With r2SCAN, we obtain for YMgCuAu [F-43m, #216] an unscreened free-electron (Drude) plasma energy of 5.85 eV, a lowest plasmon energy of 12.01 eV, a quasi-static Q_LSPR (−ε1/ε2) at 633 nm of 1.5, an absorptance averaged over the solar spectrum in the opaque limit of 30 %, a VLT (10 nm film) of 59 % and an absorptive part ε2 of the interband dielectric function averaged from 800 to 2500 nm of 28.
Calculations on Sr2YPd4Ga3 [P-4m2, #115] with r2SCAN yield an unscreened free-electron (Drude) plasma energy of 3.59 eV, a minimum unscreened plasma energy over polarizations of 2.27 eV, a lowest plasmon energy of 12.02 eV, a quasi-static Q_LSPR (−ε1/ε2) at 633 nm of 0.68, an absorptance averaged over the solar spectrum in the opaque limit of 39 % and a VLT (10 nm film) of 37 %.
Calculations on Ca2Pt4AgGe3 [P-4m2] with r2SCAN yield an unscreened free-electron (Drude) plasma energy of 4.54 eV, a minimum unscreened plasma energy over polarizations of 3.74 eV, a lowest plasmon energy of 13.92 eV, a quasi-static Q_LSPR (−ε1/ε2) at 633 nm of 0.51, an absorptance averaged over the solar spectrum in the opaque limit of 39 % and a VLT (10 nm film) of 38 %.
Calculations on Ti6Ga2C [P4/mmm, #123] with r2SCAN yield an unscreened free-electron (Drude) plasma energy of 2.66 eV, a lowest plasmon energy of 16.58 eV, an absorptance averaged over the solar spectrum in the opaque limit of 47 %, a VLT (10 nm film) of 20 %, a width of the hyperbolic region of 0.00 eV and an absorptive part ε2 of the interband dielectric function averaged from 800 to 2500 nm of 30.
Calculations on CeCo2As2 [I4/mmm, #139] with r2SCAN yield an unscreened free-electron (Drude) plasma energy of 2.96 eV, a lowest plasmon energy of 17.23 eV, an absorptance averaged over the solar spectrum in the opaque limit of 47 %, a VLT (10 nm film) of 28 %, a width of the hyperbolic region of 0.00 eV and an absorptive part ε2 of the interband dielectric function averaged from 800 to 2500 nm of 34.
With r2SCAN, we obtain for Ba3RhAg [P21/m] an unscreened free-electron (Drude) plasma energy of 2.03 eV, a minimum unscreened plasma energy over polarizations of 1.63 eV, a lowest plasmon energy of 8.12 eV, an absorptance averaged over the solar spectrum in the opaque limit of 54 %, a VLT (10 nm film) of 37 % and a width of the hyperbolic region of 0.00 eV.
Calculations on Y3RuPt2 [P4/mmm, #123] with r2SCAN yield an unscreened free-electron (Drude) plasma energy of 5.15 eV, a minimum unscreened plasma energy over polarizations of 4.56 eV, a lowest plasmon energy of 11.54 eV, a quasi-static Q_LSPR (−ε1/ε2) at 633 nm of 0.47, an absorptance averaged over the solar spectrum in the opaque limit of 38 % and a VLT (10 nm film) of 36 %.
With r2SCAN, we obtain for ScNiSn2 [Cmcm] an unscreened free-electron (Drude) plasma energy of 3.79 eV, a minimum unscreened plasma energy over polarizations of 3.36 eV, a lowest plasmon energy of 14.18 eV, an absorptance averaged over the solar spectrum in the opaque limit of 45 %, a VLT (10 nm film) of 21 % and a width of the hyperbolic region of 0.00 eV.